DFT results

[ωB97M-V/SMD//B3LYP-D4] intermediate in the aqueous cleavage of the Si-N bond of Si(OSiH3)3-NHSiH3 (a cluster model of silicon oxynitride) by HF with H3PO4, 3 further explicit waters, etchant at 1 mol/L, its parts already together, associative path; at this point: adduct: Si-N Wiberg bond order (bond to the leaving group) = 0.44, intrinsic atomic orbital charge on the central Si = 1.88 e, intrinsic atomic orbital charge on the leaving N = -0.93 e, Si-F Wiberg bond order (new bond) = 0.47
[ωB97M-V/SMD//B3LYP-D4] first transition state in the aqueous cleavage of the Si-N bond of Si(OSi(OH)3)(OH)2-NHSiH3 (a cluster model of nitride with silica on it) by OH⁻ with N(CH3)4⁺, 3 further explicit waters, etchant at 1 mol/L, its parts already together, associative path; at this point: Si-O forms and H transfer: Si-N Wiberg bond order (bond to the leaving group) = 0.76, intrinsic atomic orbital charge on the central Si = 1.82 e, intrinsic atomic orbital charge on the leaving N = -1.18 e, Si-O Wiberg bond order (forming bond) = 0.34
[ωB97M-V/SMD//B3LYP-D4] second transition state in the aqueous cleavage of the Si-N bond of Si(CH3)2(NH2)-NHSiH3 (a cluster model of SiCN) by two HF, 3 further explicit waters, etchant at 1 mol/L, its parts already together, associative path; at this point: 2 H transfers: Si-N Wiberg bond order (bond to the leaving group) = 0.68, intrinsic atomic orbital charge on the central Si = 1.63 e, intrinsic atomic orbital charge on the leaving N = -1.08 e
[ωB97M-V/SMD//B3LYP-D4] first saddle point along the reaction coordinate for Si–N cleavage by H₂PO₄⁻ in water (SiCN modeled as a Si(CH₃)₂(NH₂)-NHSiH₃ cluster), 3 further explicit waters, etchant at 1 mol/L, associative path; at this point: Si-O forms: Si-N Wiberg bond order (bond to the leaving group) = 0.85, intrinsic atomic orbital charge on the central Si = 1.59 e, intrinsic atomic orbital charge on the leaving N = -1.18 e, Si-O Wiberg bond order (forming bond) = 0.11
[ωB97M-V/SMD//B3LYP-D4] third transition state in the aqueous cleavage of the Si-N bond of Si(SiH3)2(NH2)-NHSiH3 (a cluster model of silicon-rich nitride) by HF2⁻, 3 further explicit waters, etchant at 1 mol/L, associative path; at this point: H transfer: Si-N Wiberg bond order (bond to the leaving group) = 0.51, intrinsic atomic orbital charge on the central Si = 1.22 e, intrinsic atomic orbital charge on the leaving N = -1.04 e
[ωB97M-V/SMD//B3LYP-D4] second saddle point on the pathway for aqueous-phase Si–N cleavage by H₃PO₄ in a Si(OH)₃–NHSiH₃ cluster representing silicon nitride, 4 further explicit waters, etchant at 1 mol/L, associative path; at this point: Si-N breaks: Si-N Wiberg bond order (bond to the leaving group) = 0.19, intrinsic atomic orbital charge on the central Si = 1.90 e, intrinsic atomic orbital charge on the leaving N = -0.99 e
[ωB97M-V/SMD//B3LYP-D4] fifth transition state in the aqueous cleavage of the Si-N bond of Si(NH2)F2-N(SiH3)2 (a cluster model of silicon nitride) by H2F3⁻, 3 further explicit waters, etchant at 1 mol/L, associative path; at this point: Si-N breaks: Si-N Wiberg bond order (bond to the leaving group) = 0.04, intrinsic atomic orbital charge on the central Si = 2.04 e, intrinsic atomic orbital charge on the leaving N = -1.20 e
[ωB97M-V/SMD//B3LYP-D4] first transition state for breaking the Si-N bond between Si(OH)F₂ and NHSiH₃ (SiN cluster model) by HF together with HCl in aqueous solution, 3 further explicit waters, etchant at 1 mol/L, its parts already together, associative path; at this point: Si-F forms and H transfer: Si-N Wiberg bond order (bond to the leaving group) = 0.60, intrinsic atomic orbital charge on the central Si = 2.01 e, intrinsic atomic orbital charge on the leaving N = -0.99 e, Si-F Wiberg bond order (forming bond) = 0.18
[ωB97M-V/SMD//B3LYP-D4] second saddle point on the aqueous acid-hydrolysis pathway of the Si-N bond in Si(NH₂)₃-NH₂, a Si3N4 cluster model, with H₃O⁺, 6 further explicit waters, etchant at 1 mol/L, associative path; at this point: H transfer: Si-N Wiberg bond order (bond to the leaving group) = 0.39, intrinsic atomic orbital charge on the central Si = 1.72 e, intrinsic atomic orbital charge on the leaving N = -0.77 e
[ωB97M-V/SMD//B3LYP-D4] second saddle point on the aqueous acid-hydrolysis pathway of the Si-N bond in SiF₃-N(SiH₃)₂, a Si3N4 cluster model, with H₃O⁺, 2 further explicit waters, etchant at 1 mol/L, associative path; at this point: H transfer: Si-N Wiberg bond order (bond to the leaving group) = 0.65, intrinsic atomic orbital charge on the central Si = 2.01 e, intrinsic atomic orbital charge on the leaving N = -1.23 e
[ωB97M-V/SMD//B3LYP-D4] second transition state for cleavage of the Si-N bond in the silicon nitride cluster model Si(OH)₃-NHSiH₃ by aqueous HF₂⁻, 6 further explicit waters, etchant at 1 mol/L, associative path; at this point: Si-N breaks: Si-N Wiberg bond order (bond to the leaving group) = 0.08, intrinsic atomic orbital charge on the central Si = 1.96 e, intrinsic atomic orbital charge on the leaving N = -1.01 e
[ωB97M-V/SMD//B3LYP-D4] third transition state in the aqueous cleavage of the Si-N bond of SiF2-NH in the ring SiF2NH(SiH2NH) (a cluster model of silicon nitride) by water (helped by H3PO4), 3 further explicit waters, etchant at 1 mol/L, associative path; at this point: Si-O forms: Si-N Wiberg bond order (bond to the leaving group) = 0.75, intrinsic atomic orbital charge on the central Si = 1.89 e, intrinsic atomic orbital charge on the leaving N = -1.18 e, Si-O Wiberg bond order (forming bond) = 0.10